Hf2Nb3Te4 [Cm], +3.6% shear strain between [001] and [010] | PET-OMAD-S (machine-learned potential) | strain energy E$_s$: 5.379 meV per atom | shear stress component: 2.162 GPa
hcp Cu | PBEsol | elastic constant C$_{13}$: 102.1 GPa | elastic constant C$_{33}$: 294.6 GPa | elastic constant C$_{44}$: 48.94 GPa | VRH Poisson's ratio: 0.343 | v$_L$ (polycrystal): 5.096 km/s | polycrystalline shear wave velocity: 2.492 km/s; vs lab value: Cu (Fm-3m): Poisson's ratio = 0.35 (annealed), longitudinal speed of sound = 4660 m/s (ultrasonic), transverse speed of sound = 2.27 km/s (approximate)
Ni$_5$Ru$_3$ [Cmmm] | SevenNet-l3i5 (machine-learned potential) | arithmetic mean of the Voigt and Reuss shear moduli: 78.86 GPa | VRH Young's modulus: 214.2 GPa | VRH Poisson's ratio: 0.358 | v$_L$ (polycrystal): 5.870 km/s | polycrystalline shear wave velocity: 2.759 km/s | θ$_D$^el: 404.4 K
In$_2$PdNi$_2$ [P3m1] | LDA (remark: doubtful: it includes the strain energy of another functional's geometry) | formation energy per atom: -0.22 eV/atom
NbTe$_4$ [P4/mcc], +1.5% uniaxial strain along [001] | r2SCAN | strain energy E$_s$: 1.809 meV per atom | uniaxial tensile stress (negative in compression): 1.287 GPa
AlMnLa$_3$S$_7$ [P6$_3$], no spin | r2SCAN | atomic volume: 22.3 Å^3/atom
C$_{10}$H$_{10}$I$_2$CdN$_6$O$_2$ [P$\bar{1}$] | G0W0+BSE | exciton binding energy (lowest direct state): 1.263 eV | refractive index at 589 nm including excitonic effects: 1.866
Fe$_3$CrTe$_4$ [P$\bar{4}$3m], -3% biaxial strain in the (001) plane | PBEsol+DMFT | largest persistent d-electron local moment in the paramagnet: 1.984 μB | largest instantaneous d-shell magnetic moment: 2.598 μB
MnIr3O8 [R-3m], -1% uniaxial strain along [11-20] | rev-vdW-DF2 | mean strain normal to the load axis: 0.434 %
Pb$_3$Ru$_2$La$_3$ [C2/m] | PET-OMat-S (machine-learned potential) (remark: without LO-TO splitting) | ω$_{max}$(Γ): 191 cm-1
Pd$_7$Mn$_3$ [C2/m], spins alternating (010) planes | PBEsol | density of states within about 0.4 eV of the Fermi energy: 0.770 states/eV per atom | largest local spin magnetic moment μ$_{spin}$: 3.834 μB
Cd$_2$Co$_2$Ir$_2$ZrHf [P$\bar{4}$m2] | MACE-MPA-0 (machine-learned potential) | arithmetic mean of the Voigt and Reuss shear moduli: 47.77 GPa | VRH Young's modulus: 130.5 GPa | elastic constant C$_{11}$: 257.0 GPa | elastic constant C$_{12}$: 77.41 GPa | elastic constant C$_{13}$: 151.1 GPa | elastic constant C$_{33}$: 186.7 GPa